Crystal & Symmetry & System & Functional & Remark & Result \\
\hline
Ba$_{2}$Cd$_{2}$Au$_{4}$ZnAg & C222, No. 21 & - & OFR2 & doubtful & density of states within about 0.2 eV of the Fermi level 0.392 states/eV per atom \\
Ti6In2N & P-3m1 & - & DFT-PBEsol & - & density of states within about 0.2 eV of the Fermi level 1.213 states/eV per atom \\
MgLaAuGe2 & I-4m2 & - & HSE03 & - & density of states within about 0.2 eV of the Fermi level 0.429 states/eV per atom \\
Al$_{3}$Ru$_{2}$ & P$\bar{3}$m1, No. 164 & on the lattice of Al3Ni2 & DFT-PBEsol & - & density of states within about 0.2 eV of the Fermi level 0.271 states/eV per atom \\
V2Mn & I4/mmm & - & DFT-PBEsol & - & density of states within about 0.2 eV of the Fermi level 0.479 states/eV per atom; mean Fermi velocity 5.267 10⁵ m/s \\
Sc$_{4}$SbTe$_{4}$ & C2/m, No. 12 & -3% uniaxial strain along [001], other dimensions held & DFT (LDA) & - & density of states within about 0.2 eV of the Fermi level 0.305 states/eV per atom; energy relative to the unstrained cell 6.972 meV/atom; uniaxial stress, positive in tension -3.029 GPa \\
HfSnS2Se2 & Cm & - & GAM & - & density of states within about 0.2 eV of the Fermi level 0.106 states/eV per atom \\
C16 Zr$_{2}$Ni & I4/mcm, No. 140 & +0.75% uniaxial strain along [110] & v2-sregTM & - & density of states within about 0.2 eV of the Fermi level 1.034 states/eV per atom \\
V$_{2}$In & I4/mmm, No. 139 & -3% biaxial strain in the (001) plane, other dimensions held & N12 & - & density of states within about 0.2 eV of the Fermi level 0.668 states/eV per atom; mean Fermi velocity 3.621 10⁵ m/s; energy relative to the unstrained cell 34.07 meV/atom; mean in-plane stress, positive in tension -11.95 GPa \\
BaPtCu & P$\bar{6}$m2, No. 187 & - & hybrid DFT (HSE06) & - & density of states within about 0.2 eV of the Fermi level 0.287 states/eV per atom; mean Fermi velocity 8.159 10⁵ m/s \\
CaFe2Al3 & P4/mmm & +2.25% shear strain between [110] and [001] & r2SCAN+SOC & - & density of states within about 0.2 eV of the Fermi level 0.510 states/eV per atom; largest spin moment on one atom 2.390 μB; largest orbital moment on one atom, in size 0.063 μB \\
HfZrPd$_{2}$Cu$_{2}$Al$_{2}$ & P$\bar{4}$m2, No. 115 & - & TM & - & density of states within about 0.2 eV of the Fermi level 0.409 states/eV per atom \\
Zr$_{2}$AgAl & P4/mmm, No. 123 & - & DFT (LDA) & - & density of states within about 0.2 eV of the Fermi level 0.750 states/eV per atom; mean Fermi velocity 3.798 10⁵ m/s \\
NaZr$_{2}$BiTe$_{2}$ & R$\bar{3}$m, No. 166 & at 4.5 GPa & hybrid DFT (HSE06) & - & density of states within about 0.2 eV of the Fermi level 0.294 states/eV per atom \\
Ti$_{6}$CuSn$_{2}$ & P$\bar{6}$2m, No. 189 & - & DFT-PBEsol & - & density of states within about 0.2 eV of the Fermi level 1.067 states/eV per atom; shear modulus (Hill average) 54.48 GPa; Young's modulus (Hill average) 142.7 GPa; elastic constant C11 204.8 GPa; elastic constant C12 85.83 GPa; elastic constant C13 106.2 GPa \\
RuCoNiAl3 & P4mm & - & DFT-PBEsol & - & density of states within about 0.2 eV of the Fermi level 0.401 states/eV per atom; shear modulus (Hill average) 111.6 GPa; Young's modulus (Hill average) 280.4 GPa; elastic constant C11 296.3 GPa; elastic constant C12 141.3 GPa; elastic constant C13 129.2 GPa \\
ScZn$_{2}$ & P6/mmm, No. 191 & - & DFT (LDA) & - & density of states within about 0.2 eV of the Fermi level 0.704 states/eV per atom; mean Fermi velocity 4.618 10⁵ m/s \\
La$_{2}$Ni$_{2}$GeAs & P$\bar{6}$m2, No. 187 & - & vdW-DF3-opt2 & - & density of states within about 0.2 eV of the Fermi level 0.654 states/eV per atom \\
Ta$_{2}$Ti$_{3}$Ge & R$\bar{3}$m, No. 166 & on the lattice of Ta2V3Ge & hybrid DFT (HSE06) & - & density of states within about 0.2 eV of the Fermi level 0.775 states/eV per atom \\
TaS2 & R-3m & -2.4% uniaxial strain along [1-100] & rVV10 & - & density of states within about 0.2 eV of the Fermi level 0.517 states/eV per atom; mean Fermi velocity 5.123 10⁵ m/s; energy relative to the unstrained cell 5.465 meV/atom; uniaxial stress, positive in tension -3.651 GPa \\
Mn$_{2}$CoGa & F$\bar{4}$3m, No. 216 & +3.6% biaxial strain in the (001) plane & mBEEF & - & density of states within about 0.2 eV of the Fermi level 0.377 states/eV per atom; mean Fermi velocity 4.617 10⁵ m/s; spin polarisation near the Fermi level 21.07 %; largest spin moment on one atom 3.639 μB; energy relative to the unstrained cell 7.241 meV/atom; mean in-plane stress, positive in tension 2.713 GPa \\
L21 MnRh$_{2}$Ti & - & on the lattice of MnRh2Ga & hybrid DFT (HSE06) & - & density of states within about 0.2 eV of the Fermi level 0.184 states/eV per atom; spin polarisation near the Fermi level 63.59 %; largest spin moment on one atom 4.245 μB \\
ScTa$_{5}$ & Cmmm, No. 65 & on the lattice of ScMo5 & vdW-DF-cx & - & density of states within about 0.2 eV of the Fermi level 1.387 states/eV per atom \\
TaTi$_{3}$CN$_{3}$ & P4mm, No. 99 & - & hybrid DFT (HSE06) & - & density of states within about 0.2 eV of the Fermi level 0.329 states/eV per atom \\
SrCa$_{2}$Ga$_{4}$ & Immm, No. 71 & +3.6% biaxial strain in the (001) plane & WC & - & density of states within about 0.2 eV of the Fermi level 0.593 states/eV per atom \\
HfTeSe & C2/m & -1.5% biaxial strain in the (100) plane & rVV10 & - & density of states within about 0.2 eV of the Fermi level 0.151 states/eV per atom; energy relative to the unstrained cell 4.119 meV/atom; mean in-plane stress, positive in tension -1.507 GPa \\
VNb$_{2}$CN$_{2}$ & Amm2, No. 38 & - & rMS-RPBEl & - & density of states within about 0.2 eV of the Fermi level 0.502 states/eV per atom \\
MnFe$_{2}$Ni & I4/mmm, No. 139 & +2% biaxial strain in the (001) plane, other dimensions held & DFT (LDA) & doubtful & density of states within about 0.2 eV of the Fermi level 1.156 states/eV per atom; mean Fermi velocity 2.296 10⁵ m/s; spin polarisation near the Fermi level -27.89 %; largest spin moment on one atom 2.014 μB \\
MgLi2SbS4 & I-42m & - & DFT-PBEsol & - & density of states within about 0.2 eV of the Fermi level 0.415 states/eV per atom; elastic constant C11 49.18 GPa; elastic constant C12 37.73 GPa; elastic constant C13 30.94 GPa; elastic constant C33 43.16 GPa; elastic constant C44 12.34 GPa \\
SrMg6Y & P4/mmm & - & hybrid DFT (HSE06) & - & density of states within about 0.2 eV of the Fermi level 0.628 states/eV per atom \\
Y$_{2}$ZnGa$_{3}$Al$_{4}$ & P$\bar{4}$m2, No. 115 & - & HISS & - & density of states within about 0.2 eV of the Fermi level 0.343 states/eV per atom \\
full-Heusler HfRu$_{2}$Sn & - & - & LDA (VWN) & - & density of states within about 0.2 eV of the Fermi level 0.123 states/eV per atom \\